Simulation summary

When an O atom (bonded to 2 In and 1 Ga; 3.12 Å from the defect) at an O vacancy (charge 0; the missing O was bonded to 1 In, 1 Ga and 1 Zn; nearest metals In at 1.7 Å, Ga at 1.7 Å, Zn at 2.4 Å, Ga at 3.0 Å and Zn at 3.7 Å) in reduced-density amorphous InGaZnO₄ (ρ = 4.75 g cm⁻³) is calculated with HSE06 on r²SCAN geometries (remark: such values missed their lab check; a learned potential made the glass; the sign means little, as η is near 1), the ¹⁷O C_Q is -5.10 MHz.